r2SCAN on HSE06 geometries gives Mn on B's site in BN [F-43m] (charge 0, spin 2, about D2d symmetry) (remark: the ground state is unsure) a net spin magnetization summed over all B sites of 0.21 electrons, a net spin magnetization summed over all Mn sites of 3.42 electrons and a net spin magnetization summed over all N sites of 0.38 electrons.